Calculated properties

With r2SCAN+rVV10, we obtain for a Cl atom (bonded to Cl, and to Al of the surface) of intact adsorbed Cl2 on amorphous Al$_{2}$O$_{3}$ with 7.2 F atoms/nm² (surface coverage 0.90 nm⁻²) (remark: one small patch, and a learned potential made the glass; the surface is metastable, as it has a lower form) a bond length d(Cl-Cl) of 2.01 Å, an interatomic distance of the Cl-Al bond (adsorbate to substrate) of 2.63 Å and a height relative to the topmost heavy atom of the surface before adsorption of 0.6 Å.